Calculated properties

OV⁰ (3C-SiC host, strain in %: +0.8, −1.2, 0) was studied in ΔSCF r2SCAN, where its E$_{ZPL}$ equals 1.147 eV.